DFT results

Pb4Ni3 (C2/m) / MACE-MPA-0 (machine-learned potential) / bulk modulus B 70 GPa